Task: estimate the optB88-vdW//rev-vdW-DF2 result for the reaction (CH3)2NNH2* → CH3N(CH2)NH2* + H* on Ru(0001) (remark: the same calculation in rev-vdW-DF2 missed its lab check).
Answer: activation energy from the adsorbed reactant 0.66 eV and TS energy vs. gas-phase reactant -1.15 eV

Q: What does RPBE on r2SCAN geometries give for Mo substituting for Al at the (110) antiphase boundary in nickel monoaluminide (space group Pm$\bar{3}$m, no. 221) (with a shift of 1/2[1-11], after sliding sideways from the ideal structure) (remark: not checked against measurements)?
A: The E$_{seg}$ at the site nearest the fault plane, negative for binding is -0.321 eV.

Task: estimate the a collision-limit estimate on ωB97M-V//PBE0-D3(BJ) result for the gas-phase reaction NbCl4(NH2) → NbCl4 + NH2 (remark: not checked against measurements).
Answer: log10 of the upper-bound first-order rate constant (s⁻¹) in the high-pressure limit at 200 °C -10.9, log10 of the upper-bound first-order rate constant (s⁻¹) in the high-pressure limit at 300 °C -5.8 and log10 of the upper-bound first-order rate constant (s⁻¹) in the high-pressure limit at 400 °C -2.3

Q: What does DD-RSH-CAM give for Be on Al's site in α-AlF3 (space group R-3c) (remark: a lower state may be missing; a further charge may be stable; this method missed its lab check)?
A: The highest stable defect charge state is 3 e and the lowest value of q among the stable charge states is -1 e.

Task: estimate the r2SCAN+rVV10 result for wurtzite ZnO with Ti on 4.17% of the cation sites and compensating vacancies on 4.17% of the cation sites (stress-free, one quasi-random Zn44Ti2O48 cell) (remark: not checked against measurements).
Answer: thickness-mode electromechanical coupling coefficient kt² 10.8 %

Q: What does r2SCAN+rVV10 give for an unsupported (11$\bar{2}$0) nanosheet of 10 cation layers taken from the wurtzite polymorph of AlN (P6_3mc) (with 4 H2O taken up on each face per 27 Å² cell) (remark: not checked against measurements)?
A: The mid-film polar off-centering as a proportion of bulk, measured along the bulk off-centering direction is 100 %, the size of the in-plane polar shift between the cation and anion sublattices in the middle of the film is 0.588 Å and the magnitude of the out-of-plane cation–anion polar displacement at the film center is 0.000 Å.

Q: What does r2SCAN on HSE06 geometries give for the Ge$_\text{Si}$–Zn$_\text{Si}$ complex in elemental silicon-I (charge -1, spin 1/2, about Cs symmetry, nucleus: Si with 4 Si at 2.35 to 2.36 Å, 5.97 Å from the atom with the most spin) (remark: sensitive to the k-mesh)?
A: The N↑ − N↓ in the atom's Voronoi cell is 0.025 electrons.

Q: What does PBEsol give for tetragonal HfO$_{2}$:Ti (P42/nmc, Ti at 12.5% of cations) (clamped to the polar phase's (001) plane at +2% biaxial strain, in its own lowest orientation, one quasi-random Hf28Ti4O64 cell) (remark: not checked against measurements; the tetragonal cell is distorted, and is tetragonal only on average)?
A: The one third of the trace of the optical dielectric tensor is 5.22.

Q: What does r²SCAN give for B$_\text{i}$ diffusion in diamond-cubic germanium (path: the lowest for long-range travel, charge +1) (remark: a rival form or path lies close; this method missed its lab check)?
A: The activation volume for migration (positive when the barrier increases with pressure) is -1.7 Å^3, the strain derivative of the migration barrier for biaxial strain in the (001) plane (tensile positive) is 10 meV/%, the (∂E$_{m}$/∂ε)_min over orientations, uniaxial stress along [110], tension positive is -8 meV/% and the highest change in migration barrier per unit tensile strain over all orientations, uniaxial stress along [110] is 18 meV/%.

Task: estimate the rev-vdW-DF2 result for Ru(cyclo[CH2CHCHCHCHCH])(CO)3 adsorbed on Ru/Si-terminated CsCl-type RuSi(110).
Answer: d$_{min}$(Ru–Si), adsorbate Ru to surface Si 2.29 Å, shortest ruthenium-ruthenium bond from adsorbate to surface 2.80 Å, d$_{min}$(C–Ru), adsorbate C to surface Ru 1.96 Å, maximum C–C bond distance in the adsorbate 1.54 Å, r$_{max}$(Ru–C), adsorbate-internal bonds 2.25 Å and r$_{max}$(C–O), adsorbate-internal bonds 1.18 Å

Task: estimate the r2SCAN-D4//ωB97X-D3(BJ) result for the reaction GeFCl$_{3}$(g) → GeCl$_{3}$(g) + F(g) (remark: not checked against measurements).
Answer: BDE(0 K) 4.99 eV

Task: estimate the ωB97M-V//ωB97X-D3(BJ) result for the gas-phase ion-pair formation e⁻ + SnMeF3 → SnMeF2⁺ + F⁻ + e⁻ (remark: not checked against measurements).
Answer: 0 K thermochemical limit for the reaction 9.87 eV

Q: What does harmonic transition-state theory on optB88-vdW//rev-vdW-DF2 give for CH$_{2}$C(N)CH$_{2}$O(ads) → CH$_{2}$C(N)CHO(ads) + H(ads) on the Cu(111) surface (remark: the same calculation in rev-vdW-DF2 missed its lab check on barriers)?
A: The lg(k$_{fwd}$/s⁻¹) at 200 °C is 4.1, the lg(k$_{fwd}$/s⁻¹) at 300 °C is 5.7, the lg(k$_{fwd}$/s⁻¹) at 400 °C is 6.8 and the common logarithm of the rate constant of the back reaction in s⁻¹ per site, at 300 °C and unit coverages is 4.1.

Q: What does optB88-vdW//rev-vdW-DF2 give for the scandium monosilicide (021) surface (space group Cmcm, no. 63) (outer planes as cut: Sc/Sc/Si/Si at depths of 0.0/0.2/1.3/1.8 Å, axes: 4.0 × 9.9 × 3.7 Å) (remark: not checked against measurements)?
A: The work function φ is 3.43 eV.

Q: What does HSE06 give for the S$_\text{O}$–V$_\text{O}$ complex in alpha-quartz silicon(IV) oxide (net spin 0 μB at charge 0 and 1 μB at charge -1) (remark: the same atoms are lower as another defect; such energies were too low in their lab check)?
A: The vertical optical transition energy for electron ionization at q = -1 is 2.02 eV and the vertical emission energy for radiative capture of a hole by the defect in charge state -1 is 5.80 eV.

Task: estimate the optB88-vdW//rev-vdW-DF2 result for the reaction Co(acac)3* + H* → Co(acac)2* + Hacac* on Si-terminated CoSi2(111) (Hacac: acetylacetone (enol), acac: acetylacetonate) (remark: the same calculation in rev-vdW-DF2 missed its lab check; the path may rise further; only an estimate, as no saddle converged).
Answer: transition-state energy relative to the separately adsorbed reactants 0.77 eV

Q: What does r2SCAN + spin-orbit coupling give for Al$_{2}$SrSi$_{2}$ (space group P$\bar{3}$m1, no. 164) (r2SCAN structure)?
A: The specific Sharvin conductance, (0001) plane is 0.0328 ×10¹⁵ S/m², the specific Sharvin conductance, (10$\bar{1}$0) plane is 0.0601 ×10¹⁵ S/m², the specific Sharvin conductance, (11$\bar{2}$0) plane is 0.0608 ×10¹⁵ S/m² and the specific Sharvin conductance, (10$\bar{1}$1) plane is 0.0565 ×10¹⁵ S/m².

Task: estimate the transition-state theory on rev-vdW-DF2//r2SCAN+rVV10 result for the reaction MoF6 → MoF5* + F* at a full inhibitor layer of acetic acid (bound by AcOH + OH* → C2H3O2* + H2O; 5.4 per nm²), less one molecule per cell, on a-Al$_{2}$O$_{3}$ slab with 7.2 surface OH per nm² (1.11 nm² cell, gas at 10 Pa) (remark: not checked against measurements; one patch of a glass that a learned potential made; other bonds change too; the product can fall back, so it assumes a further step that takes 1 s; the reference layer relaxed to a lower form; the slab has a lower form; with estimated vibrations).
Answer: base-10 logarithm of the per-site net rate in s⁻¹ at 250 °C, assuming no competing reactions -24.0, base-10 logarithm of the per-site net rate in s⁻¹ at 400 °C, assuming no competing reactions -21.5 and base-10 logarithm of the per-site net rate in s⁻¹ at 550 °C, assuming no competing reactions -19.8

Q: What does CCSD(T)//ωB97X-D3(BJ) give for gaseous HfF(NH2) (name: amidofluorohafnium) (remark: not checked against measurements; the spin-orbit correction may lower a closed shell slightly too much)?
A: The ionization energy without geometry relaxation is 7.34 eV, the ionization energy (adiabatic) is 7.10 eV, the electron affinity (vertical) is 0.26 eV and the adiabatic electron affinity EA_ad is 0.37 eV.

Q: What does optB88-vdW//rev-vdW-DF2 give for SiHOCH3 adsorbed on Si-terminated ZrSi2(021) (axes c < a < b) (remark: the same calculation in rev-vdW-DF2 missed its lab check)?
A: The reaction energy of formation from gaseous CH$_{4}$, H$_{2}$O, SiH$_{4}$ and H$_{2}$ is -0.47 eV.

Task: estimate the r2SCAN+rVV10 result for a surface Hf atom (bonded to 6 O, and to O of the adsorbate; 1.6 Å below the adsorbate-free surface's top heavy atom; one of 2 alike) beside the adsorbed product of the step O-H* + MoO2Cl2 → O-MoO2Cl* + HCl on hydroxylated monoclinic HfO$_{2}$ ($\bar{1}$11) facet with 2.3 terminal OH and 2.3 μ-OH groups per nm² (coverage 0.76 per nm²) (remark: the product may have lower forms).
Answer: length of the shortest hafnium–oxygen bond 2.02 Å, largest bonded Hf–O distance 2.23 Å and length of the Hf-O bond to the adsorbed species 2.17 Å

Task: estimate the B3LYP-D4/C-PCM with no outer waters result for the aqueous [WOCl$_{2}$(OH)(H$_{2}$O)$_{2}$] complex (distorted octahedral, doublet).
Answer: highest harmonic vibrational frequency 3820 cm⁻¹

Task: estimate the PBE0-D3(BJ)/SMD//B3LYP-D4 with no outer waters result for the aqueous conversion of [Mn(C3H4N2)(H2O)5]²⁺ (octahedral, sextet, ligand bound by 1 ring N, protonated at ring N) to [Mn(C3H4N2)(H2O)4]²⁺ (trigonal bipyramidal, sextet, ligand bound by 1 ring N, protonated at ring N) (balanced by liquid water; ligand, in any protonation state: pyrazole) (remark: not checked against measurements).
Answer: standard Gibbs free energy change at 25 °C 14.7 kJ/mol

Task: estimate the ωB97M-V//PBE0-D3(BJ) result for the gas-phase reaction MoO2Br2 + SiH4 → MoO2HBr + SiH3Br (remark: not checked against measurements).
Answer: reaction enthalpy ΔH$_{r}$ at T = 298 K 47.0 kJ/mol, ΔG$_{r}$ at 298 K and 1 bar 40 kJ/mol, ΔG$_{r}$ at 500 K and 1 bar 34 kJ/mol and ΔG$_{r}$ at 700 K and 1 bar 28 kJ/mol

Q: What does a mean-field microkinetic model on rev-vdW-DF2 (worse than guessing on published processes) give for thermal ALD Rh on Rh(111), pulse sequence [RhCl(CO)$_{2}$]2 → HCHO (doses: 10 Pa for 2 s then 100 Pa for 10 s, with 5 s purges) (remark: this model missed its lab check; the model has no sink for the precursor's carbon, so any that stays limits growth; unlimited, CVD-like growth from an endless supply of gas)?
A: The net growth per cycle (GPC) of Rh at 300 °C is 11 atoms/nm² and the net growth per cycle (GPC) of Rh at 400 °C is 280 atoms/nm².

Task: estimate the ωB97X-D3(BJ) result for gaseous Ru(NMe2)2 (name: bis(dimethylamido)ruthenium).
Answer: Hirshfeld atomic charge of Ru 0.29 e, Hirshfeld charge on each NMe2 ligand -0.14 e, unpaired spin population on ruthenium from Hirshfeld analysis 1.77 and Hirshfeld (stockholder) spin population of each dimethylamido moiety 0.12

Q: What does PBEsol on rescaled r2SCAN geometries give for O trapped at a vacancy in Al (space group Fm-3m) (remark: not checked against measurements)?
A: The log10 of the vacancy concentration per host atom required to trap 50% of the O at 100 °C is -1.4, the log10 of the vacancy concentration per host atom required to trap 50% of the O at 400 °C is -1.1 and the log10 of the vacancy concentration per host atom required to trap 50% of the O at 800 °C is -0.9.

Q: What does binary-encounter-Bethe (BEB) theory on Hartree-Fock orbitals with an ωB97M-V threshold give for gaseous ZrCl2(NMe2)2 (name: dichlorobis(dimethylamido)zirconium) (remark: not checked against measurements; Hartree-Fock's electronic state may differ from DFT's)?
A: The Maxwellian-averaged ionization rate coefficient at an electron temperature of 2 eV is 5.7e-16 m³/s, the Maxwellian-averaged ionization rate coefficient at an electron temperature of 3 eV is 4.6e-15 m³/s, the Maxwellian-averaged ionization rate coefficient at an electron temperature of 5 eV is 3.1e-14 m³/s and the Maxwellian-averaged ionization rate coefficient at an electron temperature of 10 eV is 1.7e-13 m³/s.

Q: What does r2SCAN+rVV10 give for 2H-WS$_{2}$:As (P63/mmc, [As] = 3.7×10²⁰ cm⁻³, 1% of S sites) (bulk layered crystal, periodic array of neutral dopants, at the undoped r2SCAN+rVV10 lattice) (remark: not checked against measurements)?
A: The mean linear strain ε$_{lin}$ if the fixed-cell constraint were released is -0.049 %, the strain along the c axis if the cell were allowed to relax is -0.380 %, the strain normal to the c axis if the cell were allowed to relax is 0.116 %, the solute lattice expansion coefficient (linear strain per solute number density) is -1.34 Å^3 and the calculated lattice-strain contribution to the doping-induced band gap change is -0.021 eV.

Q: What does HSE06-D3(BJ)//r2SCAN+rVV10 give for the reaction Y* + 3 F* + NH3(g) → Y vacancy + YF3(NH3)(g) at a top Y atom (originally bonded to 8 F) on YF$_{3}$ (010) (1.66 nm² cell) (remark: not checked against measurements)?
A: The energy of the overall reaction per atom removed is 4.63 eV.

Q: What does HSE06 give for an O vacancy with added N near the interface of amorphous HfO2 on amorphous In3GaZn2O8 (0.5 Å into the amorphous In3GaZn2O8 from interface 1) (remark: one site in one model)?
A: The net magnetic moment (spin only) in charge state +1 is 0.00 μ_B, the N–O bond length, the shortest bond of the N atom, in charge state +1 is 1.474 Å and the intrinsic atomic orbital (IAO) partial charge of N in charge state +1 is -0.71 e.

Task: estimate the HSE06 result for a silicon dangling bond (three carbon neighbors) with added oxygen near the interface between SiO$_{2}$ and the polar faces of 4H-SiC (0.8 Å into the 4H-SiC from interface 1, the Si face, (0001), of 4H-SiC against SiO2) (remark: one site in one model; a metastable level; a lower structure may be missing; the passivant also bonds to other atoms; the defect moves or rebonds away from this site; this method missed its lab check).
Answer: (+1/0) charge transition level above the VBM of 4H-SiC 0.77 eV